Compound & Space group & System & Functional & Remark & Result \\
\hline
the gas-phase reaction BHI2 → BI + HI & - & - & optB88-vdW//PBE0-D3(BJ) & the same calculation in ωB97M-V missed its lab check on main-group barriers; the saddle lies below the separated products & activation enthalpy at 298 K (one step) 327.6 kJ/mol \\
(111) face of TiN with a full O adlayer, one-third H-capped, occupying the positions of the missing next N layer & - & N atom (bonded to 3 Ti of the surface) of adsorbed atomic N, coverage 1.08 per nm² & RPBE ΔSCF on r2SCAN+rVV10 geometries & not checked against measurements; an idealized termination; a bond of the surface opens & nitrogen 1s core-electron binding energy shift (ΔCEBE) from N bonded to 3 H in gaseous NH$_{3}$, after addition of the work function of the surface without adsorbate -6.20 eV \\
SiMe3(OMe) adsorbed on amorphous Al2O3 with 7.2 OH per nm² & - & coverage 0.90 per nm², intact & r2SCAN+rVV10 & one small patch, and a learned potential made the glass; the surface is metastable, as it has a lower form & closest bonding distance of adsorbate O to surface Al 1.98 angstrom; maximum adsorption-induced Si–O bond length change 0.073 angstrom; maximum adsorption-induced C–O bond length change 0.039 angstrom \\
surface dissociation step C$_{2}$H$_{2}$* + * → CHC* + H* on Co/Si-terminated CoSi(100) & - & - & harmonic transition-state theory on RPBE//rev-vdW-DF2 & - & 200 °C forward rate constant, log10(k/s⁻¹) 4.2; 300 °C forward rate constant, log10(k/s⁻¹) 5.8; 400 °C forward rate constant, log10(k/s⁻¹) 7.0; log10 k$_{b}$ (s⁻¹ per site, unit coverages) at 300 °C 8.0; log10 of the fraction of gas-phase collisions with the surface that lead to reaction at 300 °C -0.4 \\
amorphous InGaZnO$_{4}$ & - & O atom (bonded to 1 Ga and 2 Zn; to 1 Ga and 3 Zn without the defect; 3.63 Å from the defect) at interstitial H (charge -1; as a hydroxyl; nearest metals In at 2.5 Å, Ga at 2.6 Å, Ga at 2.7 Å, In at 2.8 Å and Ga at 2.9 Å) & DFT-r2SCAN & not checked against measurements; a learned potential made the glass; metals trap two of the electrons, and in HSE06 such forms are almost never as stable as charge +1; without the cell's charged background, about 0.2 eV higher per unit of positive charge; with the core hole its sign may differ & initial-state contribution to the O 1s binding energy shift from the average over O atoms in the defect-free film -0.38 eV; initial-state O 1s core-level binding energy shift relative to the same atom in the defect-free structure -0.83 eV \\
2H-WS2 & P63/mmc & Fe on W's site & r2SCAN+rVV10 with HSE06 band edges & such peaks were too low in GaN; this method missed its lab check on levels & PL peak position for radiative electron capture by the 0 charge state 0.75 eV \\
amidinate adlayer of MeC(NMe)2 on Al$_{3}$Sc(111) terminated by both Al and Sc & - & 2.03 nm² cell, Me-amd: N,N'-dimethylacetamidinate & rev-vdW-DF2 & not checked against measurements & E$_{f}$/adsorbate (mean) at 0.5 per nm², gas references CH$_{4}$, NH$_{3}$ and H$_{2}$ 2.71 eV; E$_{f}$/adsorbate (mean) at 1.0 per nm², gas references CH$_{4}$, NH$_{3}$ and H$_{2}$ 2.71 eV; E$_{f}$/adsorbate (mean) at 1.5 per nm², gas references CH$_{4}$, NH$_{3}$ and H$_{2}$ 2.69 eV; E$_{f}$/adsorbate (mean) at 2.0 per nm², gas references CH$_{4}$, NH$_{3}$ and H$_{2}$ 2.73 eV; E$_{f}$/adsorbate (mean) at 2.5 per nm², gas references CH$_{4}$, NH$_{3}$ and H$_{2}$ 2.86 eV; E$_{f}$/adsorbate (mean) at 3.0 per nm², gas references CH$_{4}$, NH$_{3}$ and H$_{2}$ 2.93 eV \\
bare Ru(0001) & - & reaction C6H17N2Si* + H2 → SiMe2(NMe2)2 + H* at a full inhibitor layer of bis(dimethylamino)dimethylsilane (bound by SiMe2(NMe2)2 → SiC6H17N2* + ½ H2; 1.9 per nm²), 1.57 nm² cell & optB88-vdW//r2SCAN+rVV10 & r2SCAN+rVV10 missed its lab check on layers' densities and losses; the reference surface relaxed to a lower form & activation barrier from the adsorbed state 0.43 eV; energy of the transition state with respect to the separated reactants 0.35 eV; largest on-path barrier, referenced to a local minimum along the path 0.67 eV; reaction energy before product desorption, relative to the separated reactants -0.55 eV; ΔE$_{r}$ for non-interacting reactants going to non-interacting products 0.56 eV; by-product desorption energy 1.11 eV \\